DFT results

HSE predicts that Ba3OS2 in P-3m1 has a unit cell dimension a of 4.300 Å, a unit-cell parameter c of 10.66 Å, a density of 4.787 g cm⁻³ and a mean NN distance of 3.016 Å.